amorphous-phase HfSiO4, one He atom, most stable site in a single supercell, center 3.04 Å from the nearest unperturbed host atom, shortest guest–host distance d(He–O) = 3.04 Å, static by r2SCAN+rVV10 (remark: a learned potential made the glass) → atoms-in-molecules (AIM) charge on helium -0.01 e, greatest distance moved by any atom of the glass 0.02 angstrom, glass strain energy 0.00 eV
ring-C5 adsorbed on Rh(111), ring-C5: a ring of bare carbon atoms by optB88-vdW//rev-vdW-DF2 (remark: the same calculation in rev-vdW-DF2 missed its lab check) → E_f (vs. CH4(g), H2(g)) 10.38 eV
a single W adatom on one layer of pseudomorphic Mo on W(110) by PBEsol (remark: the same calculation in r2SCAN+rVV10 missed its lab check on metal adatoms; the added element's arrangement is assumed) → adatom binding energy relative to the free atom (negative = bound) -7.310 eV
amorphous-phase AlN, one Ne atom, lowest-energy interstitial site of one cell, centre 2.05 Å from the nearest pristine host atom, shortest contact with the host Ne···N 2.55 Å by r2SCAN on r2SCAN+rVV10 geometries (remark: not checked against measurements; a learned potential made the glass; bonds of the glass change) → E(host + dissolved gas) − E(host) − E(free gas) 0.76 eV
one aluminum atom on an unsupported, defect-free monolayer of 1H-NbS2, at the saddle point for penetration through the sheet by rev-vdW-DF2 → structural deformation energy of the sheet 5.07 eV
amorphous multicomponent oxide with In, Ga and Zn cations in a mole ratio of 2:1:1, In atom (neighbours O at 2.13, 2.16, 2.16, 2.19, 2.22 and 2.27 Å; nearest metal In at 3.08 Å; 3.82 Å from the defect) at an O vacancy (charge +1; the missing O was bonded to 2 In and 2 Zn; nearest metals Zn at 2.2 Å, In at 2.2 Å, In at 2.3 Å, Zn at 2.5 Å and Zn at 3.5 Å) by HSE06 on r2SCAN geometries (remark: a learned potential made the glass; it may ionize in a larger cell; this form is never the stable one in HSE06) → s-orbital spin population in the atom's PAW sphere 0.004 electrons, n_p↑ − n_p↓ within the atomic PAW sphere 0.000 electrons, local d spin magnetization in the PAW sphere 0.000 electrons
aqueous conversion of [Mg(C2H4NO2)(H2O)4]⁺ (octahedral, singlet, ligand bound by 1 amine N and 1 carboxyl O) to [Mg(C2H4NO2)(H2O)3]⁺ (trigonal bipyramidal, singlet, ligand bound by 1 amine N and 1 carboxyl O), balanced by liquid water; ligand, in any protonation state: glycinate by ωB97M-V/SMD//B3LYP-D4 with no outer waters (remark: not checked against measurements) → standard-state Gibbs free energy change (25 °C) 13.9 kJ mol⁻¹
hydrogen atom transfer from adsorbed BH2N(C(CH3)(NCH(CH3)2))(CH(CH3)2) to the Cu(111) surface leaving adsorbed BHN(C(CH3)(NCH(CH3)2))(CH(CH3)2) by harmonic transition-state theory on RPBE//rev-vdW-DF2 (remark: the reactant is unbound in this method, so this means little) → log10 of the forward rate constant in s⁻¹ at 200 °C 8.3, log10 of the forward rate constant in s⁻¹ at 300 °C 9.2, log10 of the forward rate constant in s⁻¹ at 400 °C 9.8